Simulation summary

| Crystal | Symmetry | System | Functional | Remark | E_surf [J m-2] | measured |
|---|---|---|---|---|---|---|
| NiP | Pbca | (010) slab, slab thickness = 3.4 Å | PET-OMat-S (machine-learned potential) | - | 0.6 | - |
| FeCoB | Ima2 | (010) surface, 7.5 Å film | PET-OMat-S (machine-learned potential) | - | 3.2 | - |
| ordered Na0.5Li0.5VO3 | C2/c | (001) slab, slab thickness = 8.0 Å | DFT (PBEsol) | - | 0.4 | - |
| ordered Ba0.5Ca0.5F2 | R-3m | (11-20) slab, slab thickness = 6.2 Å | PW91 | doubtful: it includes the strain energy of another functional's geometry | 0.4 | - |
| Al2Cu | Cmcm | (010) slab, slab thickness = 11.7 Å | PET-OMat-S (machine-learned potential) | - | 1.1 | - |
| O2Si | I-4 | (110) slab, slab thickness = 12.5 Å | DFT (PBE) | - | 1.6 | O2Si (amorphous): mean surface energy = 0.259 J/m² (296 K, heat of solution) |
| CdHgSeTe | P3m1 | (11-20) surface, 6.8 Å film | DFT-LDA | doubtful: it includes the strain energy of another functional's geometry | 0.3 | - |
| AgLiS | Cmcm | (100) slab, slab thickness = 6.8 Å | DFT (PBE) | - | 0.4 | - |
| ordered InAs0.5Sb0.5 | R3m | (11-20) slab, slab thickness = 8.9 Å | PET-OMat-S (machine-learned potential) | - | 0.4 | - |
| BrCl5Cs2Sn | I4mm | (100) slab, slab thickness = 3.7 Å | DFT (PBEsol) | - | 0.1 | - |
| Al2As3B | P3m1 | (11-20) slab, slab thickness = 5.7 Å | DFT (PBEsol) | - | 0.6 | - |
| tetragonal S2Si | - | (110) slab, slab thickness = 13.4 Å | PET-OMat-S (machine-learned potential) | - | 0.6 | - |
| PbSSeSn | R3m | (11-20) slab, slab thickness = 6.3 Å | rev-vdW-DF2 | doubtful: it includes the strain energy of another functional's geometry | 0.6 | - |
| Hf2N2O | C2/m | (100) surface, 4.4 Å film | MACE-MPA-0 (machine-learned potential) | - | 1.8 | - |
| ordered Sc0.75Ga0.25N | I4/mmm | (100) slab, slab thickness = 11.2 Å | r2SCAN meta-GGA | - | 1.2 | - |
| rock-salt PbTe | Fm-3m | (110) surface, 9.2 Å film | DFT (PBEsol) | - | 0.3 | - |
| ordered Zr0.5Ti0.5N | R-3m | (11-20) slab, slab thickness = 4.7 Å | DFT-LDA | doubtful: it includes the strain energy of another functional's geometry | 3.3 | - |
| AgZr2 | I4/mmm | (001) surface, 12.1 Å film | DFT (PBE) | - | 2.3 | - |
| Ba2PtAuAs2 | P-6m2 | (11-20) surface, 8.9 Å film | r2SCAN meta-GGA | doubtful: it includes the strain energy of another functional's geometry | 0.7 | - |
| AlCuNi | Imm2 | (010) slab, slab thickness = 9.8 Å | DFT (PBEsol) | doubtful: it includes the strain energy of another functional's geometry | 2.2 | - |
| ordered MgSe0.75Te0.25 | Cm | (010) slab, slab thickness = 8.6 Å | DFT (PBEsol) | - | 0.4 | - |
| ordered Hf0.5Ti0.5N | P4/nmm | (100) slab, slab thickness = 9.4 Å | DFT (PBE) | - | 2.5 | - |
| RhPd2 | P-3m1 | (0001) surface, 6.7 Å film | MACE-MPA-0 (machine-learned potential) | - | 1.3 | - |
| Si2CGe | Pmn21 | (100) surface, 11.7 Å film | DFT-LDA | doubtful: it includes the strain energy of another functional's geometry | 0.8 | - |
| ordered Sc0.5In0.25Ga0.25N | P4/mmm | (110) slab, slab thickness = 4.5 Å | MACE-MPA-0 (machine-learned potential) | - | 0.9 | - |
| CMoW | R3m | (11-20) slab, slab thickness = 6.0 Å | optB88-vdW | doubtful: it includes the strain energy of another functional's geometry | 3.4 | - |
| RuPtAuCu | Pmm2 | (110) surface, 4.5 Å film | DFT (PBE) | - | 1.4 | - |
| rhombohedral AlLaO3 | - | (11-20) slab, slab thickness = 10.7 Å | DFT (PBEsol) | - | 1.4 | - |
| tetragonal H2Hf | - | (100) slab, slab thickness = 6.9 Å | optB88-vdW | - | 2.1 | - |
| GaO3Sc | C2/m | (001) slab, slab thickness = 17.6 Å | SevenNet-l3i5 (machine-learned potential) | - | 1.4 | - |
| t-HfO2 | - | (100) slab, slab thickness = 7.1 Å | SevenNet-0 (machine-learned potential) | - | 1.0 | - |
| Hf4N3 | I4/mmm | (100) slab, slab thickness = 9.0 Å | MACE-MPA-0 (machine-learned potential) | - | 1.6 | - |